Relaxed structures from a DFT study of an adlayer of atomic Ni on Al-terminated NiAl(100)

They can include metastable forms and reference structures, such as a clean host or a free molecule. Learned potentials proposed many of the starting structures, and made any amorphous part.

A slab (Al48Ni50, net moment 1.4 μB), relaxed in rev-vdW-DF2 with the first 48 atoms held:
98
Lattice="10.3862 0 0 -3.9947 9.5872 0 0 0 25" pbc="T T F"
Al 1.997 0.4 6
Al 5.992 1.198 6
Al -0.399 1.997 6
Al 3.595 2.796 6
Al 7.59 3.595 6
Al 1.198 4.394 6
Al 5.193 5.193 6
Al -1.198 5.992 6
Al 2.796 6.791 6
Al 6.791 7.59 6
Al 0.399 8.389 6
Al 4.394 9.188 6
Ni 0 0 7.44
Ni 3.995 0.799 7.44
Ni 7.989 1.598 7.44
Ni 1.598 2.397 7.44
Ni 5.593 3.196 7.44
Ni -0.799 3.995 7.44
Ni 3.196 4.794 7.44
Ni 7.19 5.593 7.44
Ni 0.799 6.392 7.44
Ni 4.794 7.19 7.44
Ni -1.598 7.989 7.44
Ni 2.397 8.788 7.44
Al 1.997 0.4 8.881
Al 5.992 1.198 8.881
Al -0.399 1.997 8.881
Al 3.595 2.796 8.881
Al 7.59 3.595 8.881
Al 1.198 4.394 8.881
Al 5.193 5.193 8.881
Al -1.198 5.992 8.881
Al 2.796 6.791 8.881
Al 6.791 7.59 8.881
Al 0.399 8.389 8.881
Al 4.394 9.188 8.881
Ni 0 0 10.321
Ni 3.995 0.799 10.321
Ni 7.989 1.598 10.321
Ni 1.598 2.397 10.321
Ni 5.593 3.196 10.321
Ni -0.799 3.995 10.321
Ni 3.196 4.794 10.321
Ni 7.19 5.593 10.321
Ni 0.799 6.392 10.321
Ni 4.794 7.19 10.321
Ni -1.598 7.989 10.321
Ni 2.397 8.788 10.321
Al 6.006 1.189 11.747
Al 3.604 2.791 11.743
Al 1.19 4.4 11.743
Al -1.212 6.001 11.747
Al 2.001 0.4 11.755
Al -0.401 2 11.755
Al 7.59 3.595 11.754
Al 5.194 5.19 11.755
Al 2.793 6.791 11.755
Al 6.787 7.593 11.761
Al 0.399 8.389 11.754
Al 4.398 9.185 11.761
Ni 4.03 0.798 13.133
Ni 1.612 2.418 13.12
Ni 5.607 3.164 13.133
Ni -0.813 4.027 13.133
Ni 3.181 4.772 13.12
Ni 0.764 6.393 13.133
Ni 0.002 0.004 13.178
Ni 7.989 1.599 13.159
Ni 7.191 5.592 13.159
Ni 4.791 7.187 13.178
Ni -1.597 7.989 13.159
Ni 2.396 8.789 13.159
Al 2.067 0.428 14.626
Al -0.4 2.073 14.626
Al 5.194 5.117 14.626
Al 2.726 6.762 14.626
Al 6.023 1.178 14.725
Al 3.611 2.786 14.673
Al 7.59 3.595 14.708
Al 1.182 4.405 14.673
Al -1.229 6.013 14.726
Al 6.759 7.611 14.695
Al 0.4 8.389 14.708
Al 4.426 9.166 14.695
Ni 1.606 2.409 15.931
Ni 3.187 4.781 15.931
Ni 0.144 0.216 15.97
Ni 4.011 0.806 15.973
Ni 8.061 1.575 15.989
Ni 5.593 3.178 15.973
Ni -0.799 4.013 15.973
Ni 7.118 5.615 15.989
Ni 0.782 6.384 15.973
Ni 4.65 6.974 15.97
Ni -1.646 8.048 15.989
Ni 2.446 8.731 15.989
Ni 6.585 7.727 17.121
Ni 4.601 9.05 17.121

A slab (Al48Ni50, net moment 1.7 μB), relaxed in rev-vdW-DF2 with the first 48 atoms held:
98
Lattice="10.3862 0 0 -3.9947 9.5872 0 0 0 25" pbc="T T F"
Al 1.997 0.4 6
Al 5.992 1.198 6
Al -0.399 1.997 6
Al 3.595 2.796 6
Al 7.59 3.595 6
Al 1.198 4.394 6
Al 5.193 5.193 6
Al -1.198 5.992 6
Al 2.796 6.791 6
Al 6.791 7.59 6
Al 0.399 8.389 6
Al 4.394 9.188 6
Ni 0 0 7.44
Ni 3.995 0.799 7.44
Ni 7.989 1.598 7.44
Ni 1.598 2.397 7.44
Ni 5.593 3.196 7.44
Ni -0.799 3.995 7.44
Ni 3.196 4.794 7.44
Ni 7.19 5.593 7.44
Ni 0.799 6.392 7.44
Ni 4.794 7.19 7.44
Ni -1.598 7.989 7.44
Ni 2.397 8.788 7.44
Al 1.997 0.4 8.881
Al 5.992 1.198 8.881
Al -0.399 1.997 8.881
Al 3.595 2.796 8.881
Al 7.59 3.595 8.881
Al 1.198 4.394 8.881
Al 5.193 5.193 8.881
Al -1.198 5.992 8.881
Al 2.796 6.791 8.881
Al 6.791 7.59 8.881
Al 0.399 8.389 8.881
Al 4.394 9.188 8.881
Ni 0 0 10.321
Ni 3.995 0.799 10.321
Ni 7.989 1.598 10.321
Ni 1.598 2.397 10.321
Ni 5.593 3.196 10.321
Ni -0.799 3.995 10.321
Ni 3.196 4.794 10.321
Ni 7.19 5.593 10.321
Ni 0.799 6.392 10.321
Ni 4.794 7.19 10.321
Ni -1.598 7.989 10.321
Ni 2.397 8.788 10.321
Al 5.986 1.202 11.748
Al -0.394 1.994 11.749
Al 3.595 2.796 11.749
Al 7.584 3.599 11.749
Al 1.204 4.39 11.748
Al -1.204 5.996 11.748
Al 2.802 6.787 11.749
Al 6.791 7.59 11.749
Al 0.394 8.392 11.749
Al 4.4 9.184 11.748
Al 1.997 0.4 11.756
Al 5.193 5.193 11.756
Ni 7.988 1.596 13.12
Ni -0.798 3.997 13.12
Ni 0.798 6.39 13.12
Ni 2.398 8.79 13.12
Ni 3.989 0.805 13.153
Ni 1.605 2.394 13.153
Ni 5.585 3.199 13.153
Ni 3.201 4.788 13.153
Ni 7.185 5.598 13.153
Ni 4.801 7.188 13.153
Ni -1.605 7.992 13.153
Ni -3.989 9.582 13.153
Al -0.418 2.01 14.649
Al 7.608 3.583 14.649
Al 2.778 6.803 14.65
Al 0.418 8.376 14.648
Al 1.997 0.4 14.711
Al 6.004 1.191 14.664
Al 3.595 2.796 14.686
Al 1.186 4.402 14.664
Al 5.193 5.193 14.71
Al -1.187 5.984 14.664
Al 6.791 7.59 14.686
Al 4.382 9.196 14.664
Ni 7.99 1.599 15.945
Ni -0.8 3.993 15.945
Ni 0.8 6.393 15.945
Ni 2.395 8.787 15.945
Ni 10.348 0.036 15.967
Ni 4.032 0.762 15.967
Ni 1.55 2.418 15.967
Ni 5.64 3.176 15.967
Ni 3.159 4.829 15.967
Ni 7.226 5.556 15.967
Ni 4.747 7.21 15.967
Ni -1.549 7.969 15.967
Ni 3.595 2.795 17.143
Ni 6.793 7.591 17.143

A slab (Al48Ni50, net moment 1.5 μB), relaxed in rev-vdW-DF2 with the first 48 atoms held:
98
Lattice="10.3862 0 0 -3.9947 9.5872 0 0 0 25" pbc="T T F"
Al 1.997 0.4 6
Al 5.992 1.198 6
Al -0.399 1.997 6
Al 3.595 2.796 6
Al 7.59 3.595 6
Al 1.198 4.394 6
Al 5.193 5.193 6
Al -1.198 5.992 6
Al 2.796 6.791 6
Al 6.791 7.59 6
Al 0.399 8.389 6
Al 4.394 9.188 6
Ni 0 0 7.44
Ni 3.995 0.799 7.44
Ni 7.989 1.598 7.44
Ni 1.598 2.397 7.44
Ni 5.593 3.196 7.44
Ni -0.799 3.995 7.44
Ni 3.196 4.794 7.44
Ni 7.19 5.593 7.44
Ni 0.799 6.392 7.44
Ni 4.794 7.19 7.44
Ni -1.598 7.989 7.44
Ni 2.397 8.788 7.44
Al 1.997 0.4 8.881
Al 5.992 1.198 8.881
Al -0.399 1.997 8.881
Al 3.595 2.796 8.881
Al 7.59 3.595 8.881
Al 1.198 4.394 8.881
Al 5.193 5.193 8.881
Al -1.198 5.992 8.881
Al 2.796 6.791 8.881
Al 6.791 7.59 8.881
Al 0.399 8.389 8.881
Al 4.394 9.188 8.881
Ni 0 0 10.321
Ni 3.995 0.799 10.321
Ni 7.989 1.598 10.321
Ni 1.598 2.397 10.321
Ni 5.593 3.196 10.321
Ni -0.799 3.995 10.321
Ni 3.196 4.794 10.321
Ni 7.19 5.593 10.321
Ni 0.799 6.392 10.321
Ni 4.794 7.19 10.321
Ni -1.598 7.989 10.321
Ni 2.397 8.788 10.321
Al 5.989 1.2 11.749
Al -0.398 1.996 11.75
Al 1.197 4.396 11.75
Al 5.196 5.192 11.749
Al 2.795 6.792 11.747
Al 4.396 9.186 11.747
Al 1.999 0.398 11.75
Al 3.597 2.796 11.751
Al 7.588 3.595 11.751
Al -1.201 5.994 11.75
Al 6.795 7.587 11.754
Al 0.396 8.392 11.754
Ni 7.984 1.594 13.129
Ni 1.603 2.398 13.143
Ni 5.592 3.195 13.138
Ni -0.804 3.994 13.143
Ni 3.201 4.797 13.129
Ni 0.801 6.396 13.145
Ni 4.792 7.187 13.131
Ni 2.4 8.792 13.13
Ni 6.39 9.582 13.145
Ni 3.999 0.808 13.153
Ni 7.186 5.584 13.153
Ni -1.598 7.989 13.171
Al 1.995 0.419 14.66
Al 6.011 1.203 14.681
Al -0.407 1.985 14.655
Al 3.596 2.811 14.687
Al 7.589 3.579 14.685
Al 1.205 4.407 14.656
Al 5.174 5.188 14.68
Al -1.197 5.974 14.661
Al 2.811 6.799 14.667
Al 6.78 7.583 14.679
Al 0.413 8.395 14.675
Al 4.38 9.18 14.668
Ni 4.012 0.808 15.959
Ni 8.01 1.584 15.956
Ni 1.572 2.423 15.956
Ni 5.593 3.196 15.957
Ni -0.774 3.97 15.956
Ni 3.175 4.809 15.956
Ni 7.171 5.579 15.96
Ni 0.819 6.396 15.958
Ni 4.794 7.192 15.956
Ni -1.594 7.993 15.974
Ni 2.396 8.785 15.956
Ni 6.372 9.585 15.958
Ni 1.994 0.409 17.166
Ni -1.198 5.986 17.164

A slab (Al48Ni50, net moment 1.7 μB), relaxed in rev-vdW-DF2 with the first 48 atoms held:
98
Lattice="10.3862 0 0 -3.9947 9.5872 0 0 0 25" pbc="T T F"
Al 1.997 0.4 6
Al 5.992 1.198 6
Al -0.399 1.997 6
Al 3.595 2.796 6
Al 7.59 3.595 6
Al 1.198 4.394 6
Al 5.193 5.193 6
Al -1.198 5.992 6
Al 2.796 6.791 6
Al 6.791 7.59 6
Al 0.399 8.389 6
Al 4.394 9.188 6
Ni 0 0 7.44
Ni 3.995 0.799 7.44
Ni 7.989 1.598 7.44
Ni 1.598 2.397 7.44
Ni 5.593 3.196 7.44
Ni -0.799 3.995 7.44
Ni 3.196 4.794 7.44
Ni 7.19 5.593 7.44
Ni 0.799 6.392 7.44
Ni 4.794 7.19 7.44
Ni -1.598 7.989 7.44
Ni 2.397 8.788 7.44
Al 1.997 0.4 8.881
Al 5.992 1.198 8.881
Al -0.399 1.997 8.881
Al 3.595 2.796 8.881
Al 7.59 3.595 8.881
Al 1.198 4.394 8.881
Al 5.193 5.193 8.881
Al -1.198 5.992 8.881
Al 2.796 6.791 8.881
Al 6.791 7.59 8.881
Al 0.399 8.389 8.881
Al 4.394 9.188 8.881
Ni 0 0 10.321
Ni 3.995 0.799 10.321
Ni 7.989 1.598 10.321
Ni 1.598 2.397 10.321
Ni 5.593 3.196 10.321
Ni -0.799 3.995 10.321
Ni 3.196 4.794 10.321
Ni 7.19 5.593 10.321
Ni 0.799 6.392 10.321
Ni 4.794 7.19 10.321
Ni -1.598 7.989 10.321
Ni 2.397 8.788 10.321
Al 3.61 2.791 11.741
Al 1.194 4.39 11.745
Al 5.185 5.188 11.748
Al -1.204 5.986 11.744
Al 2.79 6.788 11.748
Al 6.781 7.596 11.744
Al 2.004 0.4 11.752
Al 6.002 1.204 11.763
Al -0.393 1.999 11.754
Al 7.589 3.587 11.757
Al 0.395 8.395 11.75
Al 4.396 9.2 11.757
Ni 1.643 2.403 13.134
Ni 3.177 4.767 13.139
Ni 7.182 5.595 13.125
Ni 0.783 6.376 13.119
Ni 4.781 7.195 13.134
Ni -1.621 7.987 13.12
Ni 0.025 0.004 13.161
Ni 3.992 0.81 13.166
Ni 8.021 1.609 13.204
Ni 5.579 3.193 13.173
Ni -0.79 4 13.156
Ni 2.386 8.793 13.156
Al 5.196 5.228 14.633
Al 2.777 6.765 14.623
Al 0.333 8.365 14.625
Al 2.027 0.407 14.748
Al 6.051 1.21 14.669
Al -0.173 2.04 14.651
Al 3.485 2.763 14.72
Al 7.526 3.615 14.658
Al 1.21 4.39 14.723
Al -1.226 6.004 14.659
Al 6.782 7.574 14.662
Al 4.34 9.165 14.656
Ni 4.149 0.763 15.949
Ni 8.372 1.687 15.935
Ni -0.889 4.019 15.909
Ni 3.257 4.854 15.923
Ni 0.779 6.398 15.931
Ni 6.319 9.536 15.91
Ni 5.399 3.252 15.982
Ni 7.164 5.586 15.991
Ni 4.761 7.211 15.965
Ni -1.632 7.967 15.959
Ni 2.25 8.636 15.992
Ni 6.326 1.255 17.044
Ni 7.444 3.448 17.141
Ni 4.211 9.285 17.14

A slab (Al48Ni52, net moment 2.5 μB), relaxed in rev-vdW-DF2 with the first 48 atoms held:
100
Lattice="10.3862 0 0 -3.9947 9.5872 0 0 0 25" pbc="T T F"
Al 1.997 0.4 6
Al 5.992 1.198 6
Al -0.399 1.997 6
Al 3.595 2.796 6
Al 7.59 3.595 6
Al 1.198 4.394 6
Al 5.193 5.193 6
Al -1.198 5.992 6
Al 2.796 6.791 6
Al 6.791 7.59 6
Al 0.399 8.389 6
Al 4.394 9.188 6
Ni 0 0 7.44
Ni 3.995 0.799 7.44
Ni 7.989 1.598 7.44
Ni 1.598 2.397 7.44
Ni 5.593 3.196 7.44
Ni -0.799 3.995 7.44
Ni 3.196 4.794 7.44
Ni 7.19 5.593 7.44
Ni 0.799 6.392 7.44
Ni 4.794 7.19 7.44
Ni -1.598 7.989 7.44
Ni 2.397 8.788 7.44
Al 1.997 0.4 8.881
Al 5.992 1.198 8.881
Al -0.399 1.997 8.881
Al 3.595 2.796 8.881
Al 7.59 3.595 8.881
Al 1.198 4.394 8.881
Al 5.193 5.193 8.881
Al -1.198 5.992 8.881
Al 2.796 6.791 8.881
Al 6.791 7.59 8.881
Al 0.399 8.389 8.881
Al 4.394 9.188 8.881
Ni 0 0 10.321
Ni 3.995 0.799 10.321
Ni 7.989 1.598 10.321
Ni 1.598 2.397 10.321
Ni 5.593 3.196 10.321
Ni -0.799 3.995 10.321
Ni 3.196 4.794 10.321
Ni 7.19 5.593 10.321
Ni 0.799 6.392 10.321
Ni 4.794 7.19 10.321
Ni -1.598 7.989 10.321
Ni 2.397 8.788 10.321
Al 2 0.387 11.749
Al -0.393 1.985 11.741
Al 7.573 3.626 11.737
Al -1.197 5.995 11.742
Al 0.391 8.377 11.744
Al 4.395 9.193 11.739
Al 5.972 1.207 11.751
Al 3.597 2.794 11.764
Al 1.22 4.379 11.752
Al 5.189 5.205 11.765
Al 2.816 6.785 11.758
Al 6.788 7.591 11.754
Ni 7.95 1.665 13.088
Ni -0.79 3.981 13.096
Ni 0.834 6.362 13.131
Ni 2.368 8.795 13.119
Ni 3.987 0.776 13.156
Ni 1.607 2.362 13.151
Ni 5.582 3.21 13.167
Ni 3.216 4.781 13.199
Ni 7.183 5.616 13.172
Ni 4.806 7.211 13.206
Ni -1.601 7.977 13.172
Ni -3.976 9.58 13.169
Al 4.298 9.335 14.516
Al -0.416 2.052 14.627
Al -1.138 5.918 14.59
Al 0.452 8.362 14.646
Al 1.983 0.332 14.7
Al 5.954 1.241 14.732
Al 3.607 2.704 14.705
Al 7.582 3.589 14.657
Al 1.191 4.35 14.678
Al 5.208 5.265 14.709
Al 2.811 6.759 14.685
Al 6.837 7.585 14.711
Ni 10.189 0.095 15.935
Ni 3.95 0.674 16.016
Ni 7.992 1.63 15.952
Ni 1.571 2.313 15.988
Ni 5.591 3.325 16.005
Ni -0.812 3.992 15.963
Ni 3.173 4.624 15.994
Ni 7.355 5.54 16.023
Ni 0.826 6.362 15.984
Ni 4.741 7.636 15.99
Ni -1.422 7.781 15.996
Ni 2.419 8.783 15.959
Ni 1.819 0.114 17.129
Ni 5.163 5.605 17.074
Ni 2.955 6.681 17.146
Ni 6.823 7.638 17.132

A slab (Al48Ni52, net moment 2.3 μB), relaxed in rev-vdW-DF2 with the first 48 atoms held:
100
Lattice="10.3862 0 0 -3.9947 9.5872 0 0 0 25" pbc="T T F"
Al 1.997 0.4 6
Al 5.992 1.198 6
Al -0.399 1.997 6
Al 3.595 2.796 6
Al 7.59 3.595 6
Al 1.198 4.394 6
Al 5.193 5.193 6
Al -1.198 5.992 6
Al 2.796 6.791 6
Al 6.791 7.59 6
Al 0.399 8.389 6
Al 4.394 9.188 6
Ni 0 0 7.44
Ni 3.995 0.799 7.44
Ni 7.989 1.598 7.44
Ni 1.598 2.397 7.44
Ni 5.593 3.196 7.44
Ni -0.799 3.995 7.44
Ni 3.196 4.794 7.44
Ni 7.19 5.593 7.44
Ni 0.799 6.392 7.44
Ni 4.794 7.19 7.44
Ni -1.598 7.989 7.44
Ni 2.397 8.788 7.44
Al 1.997 0.4 8.881
Al 5.992 1.198 8.881
Al -0.399 1.997 8.881
Al 3.595 2.796 8.881
Al 7.59 3.595 8.881
Al 1.198 4.394 8.881
Al 5.193 5.193 8.881
Al -1.198 5.992 8.881
Al 2.796 6.791 8.881
Al 6.791 7.59 8.881
Al 0.399 8.389 8.881
Al 4.394 9.188 8.881
Ni 0 0 10.321
Ni 3.995 0.799 10.321
Ni 7.989 1.598 10.321
Ni 1.598 2.397 10.321
Ni 5.593 3.196 10.321
Ni -0.799 3.995 10.321
Ni 3.196 4.794 10.321
Ni 7.19 5.593 10.321
Ni 0.799 6.392 10.321
Ni 4.794 7.19 10.321
Ni -1.598 7.989 10.321
Ni 2.397 8.788 10.321
Al 2.003 0.398 11.748
Al 5.994 1.199 11.747
Al -0.404 2.002 11.748
Al 3.602 2.797 11.749
Al 7.59 3.594 11.747
Al 1.196 4.401 11.749
Al 5.195 5.187 11.749
Al -1.198 5.993 11.747
Al 2.789 6.79 11.749
Al 6.795 7.586 11.748
Al 0.399 8.388 11.747
Al 4.389 9.19 11.748
Ni -0.001 0.001 13.128
Ni 4.017 0.797 13.142
Ni 1.616 2.424 13.143
Ni 5.601 3.19 13.148
Ni -0.809 4.015 13.142
Ni 3.196 4.794 13.135
Ni 7.199 5.573 13.143
Ni 0.792 6.397 13.147
Ni 4.774 7.163 13.143
Ni 2.375 8.789 13.143
Ni 7.955 1.622 13.162
Ni -1.563 7.966 13.161
Al 2.056 0.415 14.61
Al -0.408 2.059 14.612
Al 6.8 7.531 14.609
Al 4.336 9.172 14.61
Al 5.951 1.183 14.721
Al 3.619 2.801 14.675
Al 7.587 3.64 14.724
Al 1.193 4.418 14.675
Al 5.197 5.168 14.679
Al -1.196 5.948 14.722
Al 2.773 6.785 14.679
Al 0.442 8.404 14.724
Ni 0 0 15.638
Ni 3.89 0.801 16.033
Ni 7.962 1.615 15.964
Ni 1.629 2.443 15.971
Ni 5.592 3.192 15.976
Ni -0.757 3.902 16.034
Ni 3.193 4.79 15.954
Ni 7.15 5.691 16.033
Ni 0.797 6.39 15.975
Ni 4.767 7.147 15.971
Ni -1.572 7.971 15.963
Ni 2.502 8.788 16.034
Ni 1.721 0.349 17.208
Ni -0.34 1.724 17.208
Ni 6.733 7.867 17.21
Ni 4.672 9.24 17.211

A slab (Al48Ni52, net moment 3 μB), relaxed in rev-vdW-DF2 with the first 48 atoms held:
100
Lattice="10.3862 0 0 -3.9947 9.5872 0 0 0 25" pbc="T T F"
Al 1.997 0.4 6
Al 5.992 1.198 6
Al -0.399 1.997 6
Al 3.595 2.796 6
Al 7.59 3.595 6
Al 1.198 4.394 6
Al 5.193 5.193 6
Al -1.198 5.992 6
Al 2.796 6.791 6
Al 6.791 7.59 6
Al 0.399 8.389 6
Al 4.394 9.188 6
Ni 0 0 7.44
Ni 3.995 0.799 7.44
Ni 7.989 1.598 7.44
Ni 1.598 2.397 7.44
Ni 5.593 3.196 7.44
Ni -0.799 3.995 7.44
Ni 3.196 4.794 7.44
Ni 7.19 5.593 7.44
Ni 0.799 6.392 7.44
Ni 4.794 7.19 7.44
Ni -1.598 7.989 7.44
Ni 2.397 8.788 7.44
Al 1.997 0.4 8.881
Al 5.992 1.198 8.881
Al -0.399 1.997 8.881
Al 3.595 2.796 8.881
Al 7.59 3.595 8.881
Al 1.198 4.394 8.881
Al 5.193 5.193 8.881
Al -1.198 5.992 8.881
Al 2.796 6.791 8.881
Al 6.791 7.59 8.881
Al 0.399 8.389 8.881
Al 4.394 9.188 8.881
Ni 0 0 10.321
Ni 3.995 0.799 10.321
Ni 7.989 1.598 10.321
Ni 1.598 2.397 10.321
Ni 5.593 3.196 10.321
Ni -0.799 3.995 10.321
Ni 3.196 4.794 10.321
Ni 7.19 5.593 10.321
Ni 0.799 6.392 10.321
Ni 4.794 7.19 10.321
Ni -1.598 7.989 10.321
Ni 2.397 8.788 10.321
Al 5.978 1.21 11.746
Al -0.386 1.986 11.746
Al 7.573 3.603 11.747
Al 1.214 4.386 11.747
Al -1.212 6.004 11.747
Al 2.81 6.779 11.747
Al 0.384 8.397 11.746
Al 4.411 9.18 11.747
Al 1.995 0.396 11.757
Al 3.597 2.799 11.757
Al 5.191 5.19 11.757
Al 6.793 7.593 11.758
Ni 7.99 1.598 13.107
Ni -0.801 3.996 13.089
Ni 0.799 6.392 13.107
Ni 2.398 8.787 13.089
Ni 3.974 0.812 13.175
Ni 1.619 2.383 13.175
Ni 5.575 3.207 13.191
Ni 3.213 4.781 13.191
Ni 7.169 5.606 13.176
Ni 4.815 7.176 13.176
Ni -1.615 8.002 13.191
Ni -3.977 9.576 13.191
Al 6.01 1.152 14.622
Al -0.417 2.043 14.623
Al 7.634 3.599 14.628
Al 1.151 4.392 14.625
Al -1.184 5.949 14.625
Al 2.781 6.835 14.626
Al 0.447 8.391 14.625
Al 4.35 9.184 14.628
Al 1.991 0.389 14.73
Al 3.601 2.807 14.73
Al 5.185 5.179 14.731
Al 6.799 7.604 14.731
Ni 7.989 1.598 15.917
Ni 0.799 6.391 15.917
Ni 10.217 0.123 15.994
Ni 4.054 0.764 16.014
Ni 1.539 2.432 16.014
Ni 5.762 3.072 15.994
Ni -0.799 3.995 15.967
Ni 3.021 4.908 15.994
Ni 7.241 5.563 16.016
Ni 4.743 7.221 16.016
Ni -1.423 7.875 15.994
Ni 2.397 8.788 15.967
Ni 1.92 0.28 17.148
Ni 3.672 2.916 17.149
Ni 5.107 5.06 17.148
Ni 6.877 7.723 17.148

A slab (Al48Ni52, net moment 1.7 μB), relaxed in rev-vdW-DF2 with the first 48 atoms held:
100
Lattice="10.3862 0 0 -3.9947 9.5872 0 0 0 25" pbc="T T F"
Al 1.997 0.4 6
Al 5.992 1.198 6
Al -0.399 1.997 6
Al 3.595 2.796 6
Al 7.59 3.595 6
Al 1.198 4.394 6
Al 5.193 5.193 6
Al -1.198 5.992 6
Al 2.796 6.791 6
Al 6.791 7.59 6
Al 0.399 8.389 6
Al 4.394 9.188 6
Ni 0 0 7.44
Ni 3.995 0.799 7.44
Ni 7.989 1.598 7.44
Ni 1.598 2.397 7.44
Ni 5.593 3.196 7.44
Ni -0.799 3.995 7.44
Ni 3.196 4.794 7.44
Ni 7.19 5.593 7.44
Ni 0.799 6.392 7.44
Ni 4.794 7.19 7.44
Ni -1.598 7.989 7.44
Ni 2.397 8.788 7.44
Al 1.997 0.4 8.881
Al 5.992 1.198 8.881
Al -0.399 1.997 8.881
Al 3.595 2.796 8.881
Al 7.59 3.595 8.881
Al 1.198 4.394 8.881
Al 5.193 5.193 8.881
Al -1.198 5.992 8.881
Al 2.796 6.791 8.881
Al 6.791 7.59 8.881
Al 0.399 8.389 8.881
Al 4.394 9.188 8.881
Ni 0 0 10.321
Ni 3.995 0.799 10.321
Ni 7.989 1.598 10.321
Ni 1.598 2.397 10.321
Ni 5.593 3.196 10.321
Ni -0.799 3.995 10.321
Ni 3.196 4.794 10.321
Ni 7.19 5.593 10.321
Ni 0.799 6.392 10.321
Ni 4.794 7.19 10.321
Ni -1.598 7.989 10.321
Ni 2.397 8.788 10.321
Al 1.995 0.402 11.748
Al -0.399 2.006 11.736
Al 7.579 3.585 11.75
Al 1.203 4.378 11.748
Al -1.206 6.013 11.744
Al 6.792 7.592 11.74
Al 0.41 8.4 11.748
Al 4.405 9.188 11.747
Al 5.978 1.191 11.757
Al 3.592 2.786 11.758
Al 5.191 5.199 11.76
Al 2.81 6.782 11.753
Ni 0.003 0.013 13.145
Ni -0.833 4.037 13.119
Ni 7.195 5.581 13.136
Ni 0.801 6.388 13.097
Ni 2.45 8.771 13.146
Ni 3.949 0.787 13.188
Ni 7.987 1.581 13.15
Ni 1.602 2.362 13.194
Ni 5.585 3.199 13.152
Ni 3.205 4.776 13.154
Ni 4.802 7.212 13.177
Ni -1.594 8.018 13.161
Al -0.453 2.057 14.547
Al 6.009 1.181 14.601
Al 1.165 4.482 14.606
Al 6.824 7.571 14.572
Al 0.446 8.323 14.591
Al 3.579 2.735 14.691
Al 7.564 3.679 14.719
Al 5.197 5.139 14.709
Al -1.196 5.969 14.711
Al 2.812 6.782 14.684
Al 1.875 0.405 14.806
Al 4.531 9.222 14.79
Ni 2.424 8.811 15.942
Ni 4.134 0.611 15.966
Ni 7.881 1.69 15.992
Ni 1.474 2.663 16.02
Ni 5.567 3.091 15.981
Ni -0.778 3.908 15.979
Ni 3.157 4.734 15.964
Ni 7.166 5.761 16.012
Ni 0.813 6.413 15.967
Ni 4.806 7.103 15.993
Ni -1.462 7.977 16.007
Ni -0.266 1.193 16.68
Ni 6.681 8.511 16.679
Ni 2.031 0.587 17.14
Ni 3.505 2.569 17.143
Ni 4.46 9.199 17.184

A slab (Al48Ni56, net moment 3.7 μB), relaxed in rev-vdW-DF2 with the first 48 atoms held:
104
Lattice="10.3862 0 0 -3.9947 9.5872 0 0 0 25" pbc="T T F"
Al 1.997 0.4 6
Al 5.992 1.198 6
Al -0.399 1.997 6
Al 3.595 2.796 6
Al 7.59 3.595 6
Al 1.198 4.394 6
Al 5.193 5.193 6
Al -1.198 5.992 6
Al 2.796 6.791 6
Al 6.791 7.59 6
Al 0.399 8.389 6
Al 4.394 9.188 6
Ni 0 0 7.44
Ni 3.995 0.799 7.44
Ni 7.989 1.598 7.44
Ni 1.598 2.397 7.44
Ni 5.593 3.196 7.44
Ni -0.799 3.995 7.44
Ni 3.196 4.794 7.44
Ni 7.19 5.593 7.44
Ni 0.799 6.392 7.44
Ni 4.794 7.19 7.44
Ni -1.598 7.989 7.44
Ni 2.397 8.788 7.44
Al 1.997 0.4 8.881
Al 5.992 1.198 8.881
Al -0.399 1.997 8.881
Al 3.595 2.796 8.881
Al 7.59 3.595 8.881
Al 1.198 4.394 8.881
Al 5.193 5.193 8.881
Al -1.198 5.992 8.881
Al 2.796 6.791 8.881
Al 6.791 7.59 8.881
Al 0.399 8.389 8.881
Al 4.394 9.188 8.881
Ni 0 0 10.321
Ni 3.995 0.799 10.321
Ni 7.989 1.598 10.321
Ni 1.598 2.397 10.321
Ni 5.593 3.196 10.321
Ni -0.799 3.995 10.321
Ni 3.196 4.794 10.321
Ni 7.19 5.593 10.321
Ni 0.799 6.392 10.321
Ni 4.794 7.19 10.321
Ni -1.598 7.989 10.321
Ni 2.397 8.788 10.321
Al 1.219 4.391 11.735
Al 5.204 5.184 11.742
Al -1.231 5.997 11.736
Al 2.796 6.785 11.724
Al 6.789 7.591 11.742
Al 0.402 8.414 11.734
Al 1.98 0.409 11.76
Al 5.988 1.214 11.765
Al -0.391 1.995 11.76
Al 3.607 2.793 11.756
Al 7.585 3.575 11.759
Al 4.401 9.177 11.752
Ni -0.788 4.035 13.117
Ni 0.753 6.412 13.073
Ni 4.793 7.154 13.126
Ni -1.591 7.997 13.133
Ni 3.96 0.798 13.182
Ni 8.012 1.539 13.168
Ni 1.632 2.412 13.186
Ni 5.578 3.239 13.207
Ni 3.246 4.797 13.171
Ni 7.168 5.582 13.184
Ni 2.409 8.777 13.153
Ni 6.375 9.573 13.21
Al 2.721 6.769 14.541
Al 5.953 1.178 14.618
Al -0.354 2.04 14.637
Al 7.683 3.584 14.61
Al 1.161 4.494 14.557
Al 6.859 7.564 14.586
Al 0.347 8.309 14.635
Al 2.014 0.466 14.707
Al 3.595 2.772 14.705
Al -1.164 6.047 14.716
Al 4.403 8.887 14.813
Al 5.135 5.415 14.864
Ni 8.023 1.448 15.741
Ni 5.68 3.286 15.82
Ni -0.74 4.064 16.007
Ni 3.025 4.739 16.049
Ni 0.923 6.407 16.019
Ni -1.71 8.076 16.043
Ni 2.243 8.789 16.037
Ni -3.966 9.578 15.97
Ni 4.076 0.542 16.08
Ni 1.493 2.739 16.07
Ni 7.326 5.472 16.071
Ni 3.664 6.956 16.656
Ni 5.938 7.347 16.715
Ni 3.732 2.652 17.128
Ni 1.972 0.763 17.174
Ni 6.081 1.347 17.179
Ni -0.52 1.949 17.2
Ni 7.668 3.304 17.2
Ni 4.351 9.227 17.245
Ni 5.144 5.09 17.253
